DFT results

At the PBEsol+D3(BJ) level, triclinic Cu₃Ga₃S₂O₄ in No. 2 (remark: doubtful: it includes the strain energy of another functional's geometry) shows a formation energy referenced to the R-3m phases of CuGaO₂ and CuGaS₂ of 63.57 meV/atom.